monoclinic Al4Si2O9HF3 (space group No. 7) by DFT-r2SCAN => distance to the next valence band 0.01 eV
monoclinic Co2K6O7 (space group No. 14) by DFT-r2SCAN => Curie Weiss temperature -585 K